DFT results

1. Ba2Pd6GaAs (R-3m), (11-20) surface, 9.9 Å film: DFT-HSE06 (remark: doubtful: it includes the strain energy of another functional's geometry) surface energy per unit area 0.91 J m⁻²
2. rhombohedral Pd (0001) surface (R-3m), 4.5 Å slab: PET-OMat-S (machine-learned potential) surface energy per unit area 1.27 J m⁻² [experimental value: Pd (fcc, Fm-3m): mean surface energy 2.1 J/m²]
3. Mn3Fe3Ni4 (P4/mmm), (110) surface, 3.5 Å film: HISS (remark: doubtful: it includes the strain energy of another functional's geometry) surface energy per unit area 0.70 J m⁻²
4. tetragonal RuMoNb6 (100) surface (I4/mmm), 11.3 Å slab: DFT-PBEsol surface energy per unit area 2.67 J m⁻²
5. orthorhombic Ga2NiCa (001) surface (Cmcm), 6.9 Å slab: DFT-PBEsol surface energy per unit area 1.28 J m⁻²
6. hexagonal In2Mg3Ca3 (10-10) surface (P-62m), 6.9 Å slab: DFT-PBEsol surface energy per unit area 0.84 J m⁻²
7. monoclinic Ag8Au3 (100) surface (C2/m), 13.1 Å slab: DFT-PBEsol surface energy per unit area 1.23 J m⁻²
8. tetragonal Sn2InZr (110) surface (P4/mmm), 10.9 Å slab: DFT-r2SCAN surface energy per unit area 0.61 J m⁻²
9. Sr2CaMg3 (P4/mmm), (110) surface, 8.6 Å film: HSEsol (remark: doubtful: it includes the strain energy of another functional's geometry) surface energy per unit area 0.56 J m⁻²
10. tetragonal Ag5ZrSc4 (110) surface (P4/mmm), 9.5 Å slab: DFT-PBEsol surface energy per unit area 1.29 J m⁻²
11. rhombohedral Al2Y4La (10-11) surface (R-3m), 13.5 Å slab: r2SCAN+SOC surface energy per unit area 1.02 J m⁻²
12. Ni3Te2Se4 (C2/m), (010) surface, 7.3 Å film: DFT (LDA) (remark: doubtful: it includes the strain energy of another functional's geometry) surface energy per unit area 0.80 J m⁻²
13. tetragonal Bi2PdY (101) surface (P4/nmm), 8.2 Å slab: DFT-r2SCAN surface energy per unit area 0.69 J m⁻²
14. tetragonal ZrPS (100) surface (P4/nmm), 8.9 Å slab: DFT-r2SCAN surface energy per unit area 1.17 J m⁻²
15. tetragonal InRh2Np2 (100) surface (P4/mbm), 11.2 Å slab: PET-OMat-S (machine-learned potential) surface energy per unit area 1.28 J m⁻²
16. orthorhombic YAsO (100) surface (Imm2), 3.9 Å slab: BLYP (remark: doubtful: it includes the strain energy of another functional's geometry) surface energy per unit area 0.41 J m⁻²
17. Y5SbBi4 (Immm), (100) surface, 8.8 Å film: DFT-HSE06 (remark: doubtful: it includes the strain energy of another functional's geometry) surface energy per unit area 1.00 J m⁻²
18. Hf3Pd2NiGaAl2 (Amm2), (010) surface, 18.2 Å film: DFT (LDA) (remark: doubtful: it includes the strain energy of another functional's geometry) surface energy per unit area 2.32 J m⁻²
19. tetragonal CrTi4Ge3 (101) surface (I4/mcm), 6.6 Å slab: PET-OMat-S (machine-learned potential) surface energy per unit area 1.77 J m⁻²
20. monoclinic K3BAs2 (110) surface (C2/c), 12.6 Å slab: r2SCAN+D3(BJ)-ATM+SOC (remark: doubtful: it includes the strain energy of another functional's geometry) surface energy per unit area 0.32 J m⁻²
21. orthorhombic Ru2Cr (100) surface (Pnma), 10.3 Å slab: r2SCAN+rVV10 (remark: doubtful: it includes the strain energy of another functional's geometry) surface energy per unit area 3.48 J m⁻²
22. monoclinic GaPd2Ca2 (010) surface (C2/c), 5.6 Å slab: DFT-r2SCAN surface energy per unit area 1.05 J m⁻²
23. orthorhombic CoHfGe (001) surface (Pnma), 10.7 Å slab: HISS (remark: doubtful: it includes the strain energy of another functional's geometry) surface energy per unit area 2.90 J m⁻²
24. orthorhombic Pd3Ta (100) surface (Pmmn), 11.3 Å slab: rev-vdW-DF2 (remark: doubtful: it includes the strain energy of another functional's geometry) surface energy per unit area 2.12 J m⁻²
25. tetragonal Zn5Pd2 (100) surface (P4/mbm), 4.4 Å slab: DFT-PBEsol surface energy per unit area 1.30 J m⁻²
26. Ta2Nb (P-3m1), (10-10) surface, 16.1 Å film: DFT-r2SCAN surface energy per unit area 2.90 J m⁻²
27. hexagonal Cr4GeC2As (11-20) surface (P-6m2), 7.3 Å slab: PET-OMat-S (machine-learned potential) surface energy per unit area 1.93 J m⁻²
28. Ti2NbSn (Cmcm), (001) surface, 9.4 Å film: MACE-MPA-0 (machine-learned potential) surface energy per unit area 1.61 J m⁻²
29. LaYSc2O6 (Pmn21), (110) surface, 9.3 Å film: HISS+SOC (remark: doubtful: it includes the strain energy of another functional's geometry) surface energy per unit area 1.98 J m⁻²
30. rhombohedral Sr4S3 (10-11) surface (R-3m), 10.9 Å slab: rev-vdW-DF2 (remark: doubtful: it includes the strain energy of another functional's geometry) surface energy per unit area 0.94 J m⁻²
31. hexagonal Al2Sc (10-10) surface (P63/mmc), 9.2 Å slab: DFT-HSE06 (remark: doubtful: it includes the strain energy of another functional's geometry) surface energy per unit area 1.41 J m⁻²
32. rock-salt KBr (001) surface (Fm-3m), 19.7 Å slab: WC surface energy per unit area 0.10 J m⁻²